Formula & Symmetry & Method & Result \\
\hline
BaMg4Sb2Te2 & R-3m & r2SCAN & CBM effective mass 0.42 m0 \\
hexagonal WSi$_{2}$P$_{4}$ & P6$_{3}$/mmc & r²SCAN+rVV10 with independent particles and HSE06's gap, at long wavelengths & IPA birefringence Δn(0) in the static limit 0.637; independent-particle refractive index in the long-wavelength limit 3.69 \\
Cr3O5 & C2/c & r²SCAN+U & volume per atom 10 Å^3/atom \\
orthorhombic Sn$_{3}$Sr$_{2}$Ba$_{2}$Si & Imm2 & PBEsol & formation enthalpy -0.6 eV atom⁻¹ \\